Calculated properties

When Sr2ZnNBi (space group P21/m) is calculated with HSE06, the calculated band gap Eg is 0.6 eV.
We ran HSE06 on the (110) surface of TiTaWRu (space group P4mm) (17.7 Å film) and found that its calculated band gap Eg is 0.0 eV.
When the R-Nb2O5 (010) surface (3.8 Å slab) is calculated with HSE03, the calculated band gap Eg is 4.0 eV. In experiments on bulk Nb2O5 (amorphous), the band gap is 3.4 eV.
When Pb4SSe3 (space group C2/m) is calculated with r2SCAN, the calculated band gap Eg is 0.7 eV.
When the (10-10) surface of Ca2Au6Sb (space group P-3m1) (5.5 Å film) is calculated with HSE06, the calculated band gap Eg is 0.0 eV.
When the (11-20) surface of CrNbCN (space group R3m) (7.6 Å film) is calculated with PBEsol+DMFT, the calculated band gap Eg is 0.0 eV.
We ran LDA on the AuIrSr4 (101) surface (space group P4/mmm) (4.2 Å slab) and found that its calculated band gap Eg is 0.0 eV.
We ran HSE12 on GaNiV4 (space group Cmmm) and found that its calculated band gap Eg is 0.0 eV.